{"compound": "P4/mmm Ba2Nb5O9(001) on Ia-3 Gd2O3(110)", "method": "r²SCAN+rVV10", "remark": "this method failed a lab check: work of separation", "interface separation energy [J m⁻²]": 1.45}
{"compound": "C2/c Al2Ge2O7 (110) on top of Cc BiScO3 (010)", "method": "r²SCAN+rVV10", "interface separation energy [J m⁻²]": 1.39, "shortest distance across the interface [Å]": 1.75}
{"compound": "P42/mnm V8N(100) on Fm-3m ZrO2(110)", "method": "r²SCAN+rVV10", "remark": "this method failed a lab check: work of separation", "interface separation energy [J m⁻²]": 2.64}
{"compound": "P42/mnm MgF2(100) on P42/nmc ZrO2(100), fit 2", "method": "r²SCAN+rVV10", "interface separation energy [J m⁻²]": 0.941, "shortest distance across the interface [Å]": 1.93, "interfacial dipole shift [eV]": 1.15}
{"compound": "I-42d ZnSnP2 (110) on top of P-4m2 InGaP2 (100) [zincblende (110)]", "method": "r²SCAN+rVV10", "interface separation energy [J m⁻²]": 1.88, "shortest distance across the interface [Å]": 2.35, "interfacial dipole shift [eV]": -0.103}
{"compound": "F-43m ZnS (110) on top of F-43m CdTe (110)", "method": "r²SCAN+rVV10", "interface separation energy [J m⁻²]": 0.248, "shortest distance across the interface [Å]": 2.66, "interfacial dipole shift [eV]": 0.335}
{"compound": "R-3 CaPdF6 (11-20) on top of Fm-3m PbS (100)", "method": "r²SCAN+rVV10", "interface separation energy [J m⁻²]": 0.733, "shortest distance across the interface [Å]": 2.20, "interfacial dipole shift [eV]": 2.08}
{"compound": "P6_3/mmc Nb2AlC (0001) on top of F-43m ZnS (110)", "method": "r²SCAN+rVV10", "remark": "this method failed a lab check: work of separation", "interface separation energy [J m⁻²]": 2.83}
{"compound": "Fm-3m Ag (111) on top of Fddd TiSi2 (010)", "method": "r²SCAN+rVV10", "interface separation energy [J m⁻²]": 2.27, "shortest distance across the interface [Å]": 2.51, "contact potential difference Φ(film) − Φ(substrate) [eV]": 0.0494}
{"compound": "Fm-3m Rh(100) on Pm-3m HfIr3(100), fit 2", "method": "r²SCAN+rVV10", "interface separation energy [J m⁻²]": 6.65, "shortest distance across the interface [Å]": 2.76, "contact potential difference Φ(film) − Φ(substrate) [eV]": 0.280}
{"compound": "Pnnm CuSe2 (010) on top of P6_3mc GaN (11-20)", "method": "r²SCAN+rVV10", "remark": "this method failed a lab check: work of separation", "interface separation energy [J m⁻²]": 0.800}
{"compound": "Fm-3m HfC (100) on top of F-43m ZnS (100)", "method": "r²SCAN+rVV10", "remark": "this method failed a lab check: work of separation", "interface separation energy [J m⁻²]": 1.14}